Computed values

With r²SCAN, we obtain for Pt substituting for Ag in Pd4AgZn5 (P4/mmm) (1 in 4) a density of states N(E) averaged over approximately EF ± 0.4 eV of 0.248 states/eV per atom.
Calculations on a neutral Nb vacancy (site 2 of 4) in Nb8RuAl3C4 (Imm2) (32-atom cell) with GGA-PBEsol yield a density of states N(E) averaged over approximately EF ± 0.4 eV of 0.421 states/eV per atom.
With GAM, we obtain for 4H-Ag a density of states N(E) averaged over approximately EF ± 0.4 eV of 0.271 states/eV per atom.
Calculations on TaVFe4 (F-43m) with r²SCAN yield a density of states N(E) averaged over approximately EF ± 0.4 eV of 0.742 states/eV per atom, a spin polarization near the Fermi level of 43.23 % and a largest on-site spin moment of 2.415 Bohr magnetons.
With r²SCAN+D3(BJ), we obtain for TiSn2TaS8 (P2/m) (remark: doubtful) a density of states N(E) averaged over approximately EF ± 0.4 eV of 0.251 states/eV per atom.
Calculations on neutral Cu on the Pt site (next to 4 Hf and 8 Pt) in HfPt6Cu (P4/mmm) (supercell size: 32 atoms) with r²SCAN yield a density of states N(E) averaged over approximately EF ± 0.4 eV of 0.720 states/eV per atom.
With rMGGAC, we obtain for a W-on-Zr substitution in HfZrAl4 (F-43m) (1 in every 4 substituted) a density of states N(E) averaged over approximately EF ± 0.4 eV of 0.381 states/eV per atom.
With rev-vdW-DF2, we obtain for a neutral vacancy on the Pd sublattice (11-fold site) in Pd8As2P (P-1) (supercell size: 33 atoms) a density of states N(E) averaged over approximately EF ± 0.4 eV of 0.373 states/eV per atom.
Calculations on an Al-on-B substitution in LaCoBN (P4/nmm) (1 in every 8 substituted) with mBEEF yield a density of states N(E) averaged over approximately EF ± 0.4 eV of 0.262 states/eV per atom.
With HSE, we obtain for neutral Pd on the Au site in Pd4Au (Immm) (supercell size: 35 atoms) a density of states N(E) averaged over approximately EF ± 0.4 eV of 1.142 states/eV per atom.
Calculations on a S-on-I substitution (site 2 of 3) in Ti2BrI5 (Amm2) (1 in every 20 substituted) with rVV10 yield a density of states N(E) averaged over approximately EF ± 0.4 eV of 0.691 states/eV per atom, a spin polarization near the Fermi level of 4.42 %, a total spin magnetic moment of the cell of 0.965 Bohr magnetons and a largest on-site spin moment of 0.259 Bohr magnetons.
Calculations on P substituting for Te (next to 5 Pb and 1 Sn) in Pb3Sn2HgTe6 (Pm) (1 in 12) with r²SCAN+SOC (remark: doubtful: the cells may differ in a second way, such as a distortion that only some of them made, so their differences needn't come from the stated change) yield a density of states N(E) averaged over approximately EF ± 0.4 eV of 0.297 states/eV per atom.
With AM05, we obtain for a neutral Pt vacancy in ScPtPd2 (P4/mmm) (32-atom cell) a density of states N(E) averaged over approximately EF ± 0.4 eV of 0.661 states/eV per atom.
With rev-vdW-DF2, we obtain for HfZr2TiTe8 (P2/m) a density of states N(E) averaged over approximately EF ± 0.4 eV of 0.399 states/eV per atom.
Calculations on a neutral Sr vacancy in SrHfIr2Al (I-4m2) (25-atom cell) with r²SCAN+SOC yield a density of states N(E) averaged over approximately EF ± 0.4 eV of 0.478 states/eV per atom.
Calculations on a Ta-on-Nb substitution in Nb3S4 (P63/m) (1 in every 12 substituted) with HSE yield a density of states N(E) averaged over approximately EF ± 0.4 eV of 0.309 states/eV per atom.
Calculations on BaCaAu2 (P4/mmm) with HISS yield a density of states N(E) averaged over approximately EF ± 0.4 eV of 0.562 states/eV per atom.
With r²SCAN, we obtain for a Ru-on-vanadium substitution in rutile VO2 (P42/mnm) (25% Ru doping) (remark: doubtful) a density of states N(E) averaged over approximately EF ± 0.4 eV of 0.440 states/eV per atom, a spin polarization near the Fermi level of 92.22 %, a total spin magnetic moment of the cell of 1 Bohr magnetons and a largest on-site spin moment of 0.972 Bohr magnetons.
With optPBE-vdW, we obtain for a neutral vacancy on the Pd sublattice (4-fold site) in YPd3Al2 (P63/mmc) (supercell size: 36 atoms) a density of states N(E) averaged over approximately EF ± 0.4 eV of 0.480 states/eV per atom.
With GGA-PBEsol, we obtain for a neutral vacancy on the Hf sublattice in HfVMn4 (F-43m) (supercell size: 24 atoms) a density of states N(E) averaged over approximately EF ± 0.4 eV of 1.358 states/eV per atom, a total spin magnetic moment of the cell of 0.000 Bohr magnetons and a largest on-site spin moment of 0.000 Bohr magnetons.
Calculations on a Ti-on-Hf substitution (13-fold site) in Hf4RhZn (P4/mmm) (1 in every 16 substituted) with OFR2 yield a density of states N(E) averaged over approximately EF ± 0.4 eV of 0.660 states/eV per atom.
With mBEEF, we obtain for a neutral S vacancy (site 4 of 8) in NbW2SnS8 (P3m1) (36-atom cell) a density of states N(E) averaged over approximately EF ± 0.4 eV of 0.136 states/eV per atom.
Calculations on a Si-on-Sb substitution in CoNi2Sb (P4/mmm) (1 in every 8 substituted) with r²SCAN yield a density of states N(E) averaged over approximately EF ± 0.4 eV of 0.838 states/eV per atom.
Calculations on a neutral vacancy on the Si sublattice (next to 2 C) in Ge3Si4C3 (Cm) (supercell size: 30 atoms) with r²SCAN (remark: doubtful: a label or description may not fit the structure that was computed) yield a density of states N(E) averaged over approximately EF ± 0.4 eV of 0.156 states/eV per atom.